Calculations on TiO2(B) with PBE yield a harmonic mean of the directional hole effective masses of 3.684 m_e. Experiment gives TiO2 (anatase, I41/amd) a hole mass of 0.8 m_e.
Calculations on a sheet of HfNI (-1% biaxial strain in its plane) with PET-OMat-S+D3(BJ) (machine-learned potential) yield a lowest optical-branch frequency at the BZ center (negative for an imaginary mode) of 61.01 cm-1.
With PBEsol, we obtain for LuBiGa2O6 (space group P4/mmm) a C33 of 336.7 GPa, a C44 of 95.42 GPa, a VRH Poisson's ratio of 0.284, a polycrystalline longitudinal elastic wave velocity vl of 5.963 km s⁻¹, a transverse elastic wave velocity in the polycrystal of 3.275 km s⁻¹ and a Debye temperature ΘD from the average sound velocity of 487.4 K.
With PBE, we obtain for Al2PAs (space group R3m) a lowest optical-branch frequency at the BZ center (negative for an imaginary mode) of 90.31 cm-1, an orientationally averaged electronic relative permittivity εr,∞ of 8.793, a long-wavelength refractive index n∞ averaged over polarisation directions of 2.965 and a linear birefringence (e-ray index minus o-ray index) of -0.002.
Calculations on PbCaTi2O6 (space group I-42m) (keeping the PbCaHf2O6 lattice) with WC yield a calculated band gap of 1.80 eV.
Calculations on CoRuGeSi (space group P2_1) with PET-OMat-S (machine-learned potential) (remark: without LO-TO splitting) yield a highest phonon wavenumber at q = 0 (without LO–TO splitting) of 422 cm-1.
Calculations on K2TaNbO6 (space group P4/mmm) (+4.5% [110]/[001] shear strain) with WC (remark: doubtful) yield an electron effective mass m* of 0.40 m_e.
With PET-OMAD-S (machine-learned potential), we obtain for Sn (space group P6_3/mmc) a C44 of 15.49 GPa, a VRH Poisson's ratio of 0.316, a theoretical Vickers hardness (Hv, empirical model) of 2.616 GPa, a polycrystalline longitudinal elastic wave velocity vl of 3.373 km s⁻¹, a transverse elastic wave velocity in the polycrystal of 1.749 km s⁻¹ and a Debye temperature ΘD from the average sound velocity of 178.5 K. Experiment gives Sn (I41/amd) a transverse speed of sound of 1.67 km/s (293 K, isotropic solid). Experiment gives Sn (bct, I41/amd) a Vickers hardness of 5 kgf/mm² (annealed). Experiment gives Sn (tetragonal, I41/amd) a Poisson's ratio of 0.33 (298 K). Experiment gives Sn (white) a Debye temperature of 200 K (low temperature limit). Experiment gives Sn (white, I41/amd) a longitudinal speed of sound of 3.3 km/s (298 K).
With LDA, we obtain for NaBeAs (space group P63/mmc) a calculated minimum direct energy gap of 1.501 eV.
Calculations on RuCo3Si4 (space group R3) (+3% equibiaxial strain in (0001)) with PBE (remark: doubtful) yield an energy difference ΔE with respect to the unstrained lattice of 22.18 meV atom⁻¹.
With PBEsol, we obtain for CdCo5O6 (space group P3m1) (at 8 GPa) a calculated band gap of 0.00 eV.
With PBE, we obtain for a sheet of TiSnSe4 (-0.75% biaxial strain in its plane) an E_vac − EF of 5.58 eV.
With PBEsol, we obtain for Ti4CrN3 (space group P6_3/mmc) (keeping the Ti4AlN3 lattice) an avg. NN distance rNN of 2.173 Å and a mean distance d_avg of the 12 nearest atoms from the Cr site of 2.868 Å.
Calculations on Sn2GeSi5 (space group Cm) (-1% [100] uniaxial strain) with PBEsol yield an energy difference ΔE with respect to the unstrained lattice of 0.779 meV atom⁻¹ and a uniaxial stress σ (positive in tension) of -1.026 GPa.
With LDA, we obtain for CoNiO2 (space group P2/m) (-1.2% equibiaxial strain in (001)) a lattice parameter a of 2.964 Å, a b-axis lattice constant of 2.732 Å, a lattice parameter c of 4.143 Å, a ρ of 7.406 g/cc, an avg. NN distance rNN of 2.015 Å and a distance from cobalt to the closest atom in its first coordination shell of 2.015 Å.
Calculations on 3C-SiC (space group F-43m) (+3% equibiaxial strain in (111)) with EDIP (force field) yield an energy difference ΔE with respect to the unstrained lattice of 28.37 meV atom⁻¹ and a mean in-plane stress σ∥ (positive = tensile) of 14.07 GPa.
Calculations on HfWS4 (space group C2/m) with rev-vdW-DF2 yield an average volume per atom of 19.5 A^3/atom.
With GW (G0W0 from PBE), we obtain for AlYO3 (space group P3m1) (+2% equibiaxial strain in (0001), other strain components zero) a calculated minimum direct energy gap of 4.252 eV.
Calculations on Cd8Se2Te3S3 (space group Pm) with MACE-MPA-0 (machine-learned potential) yield a compression modulus of 41 GPa.
Calculations on CdHgSTe (space group P3m1) (uniaxial strain ∥ [0001]: +1%, transverse dimensions constant) with PBEsol+D3 yield a calculated band gap of 0.00 eV.
With PBEsol, we obtain for L12 Ni3Pd (spin-unpolarized) a mean magnitude of the group velocity on the Fermi surface of 1.693 10⁵ m/s and a relative energy E_rel (FM-initialized state taken as zero) of 70.59 meV per Ni atom.
With SevenNet-l3i5 (machine-learned potential), we obtain for HfCoSi2 (space group Pmma) (remark: without LO-TO splitting) a highest phonon wavenumber at q = 0 (without LO–TO splitting) of 437 cm-1.
With r²SCAN, we obtain for BeZn3S4 (space group P3m1) an average volume per atom of 18.3 A^3/atom.
Calculations on CaZrPt6B (space group P4mm) with PET-OMat-S (machine-learned potential) (remark: without LO-TO splitting) yield a highest phonon wavenumber at q = 0 (without LO–TO splitting) of 598 cm-1.